CO2-III (Cmce, no. 64), under an applied pressure of 6 GPa by HSE06+D3 → longest O–neighbour distance in the first coordination sphere 1.159 angstrom, ΔV/V0 -26.53 %
MnPd2Al4 (R-3m), no spin by HISS (remark: doubtful: it includes the strain energy of another functional's geometry) → energy referenced to the solution from a ferromagnetic initial guess 1851 meV per Mn atom